Computed values

1. EuPd3, (111) film, about 7 Å thick: HSE03 calculated VBM–CBM gap 0.00 eV
2. scheelite HfGeO4, strontium substitutional on hafnium, 1 of 4 replaced: r²SCAN+rVV10 calculated width of the largest electronic gap close to E_F 4.415 eV, calculated energy of the lowest unoccupied state relative to the highest occupied state 0.000 eV
3. Pb2AgClBr4 [C2/m], tin substitutional on lead, 1 of 6 replaced: r2SCAN a 13.17 Å, lattice parameter b 4.222 Å, cell parameter along the c axis 8.946 Å, average distance from the dopant site to its 8 nearest neighbors 3.189 Å, lattice volume change on a per-atom basis 0.599 %
4. MoZrSi [Pnma], (100) surface plane, 6.9 Å thin film: r2SCAN DOS near E_F (about ±0.2 eV) 0.753 states/eV per atom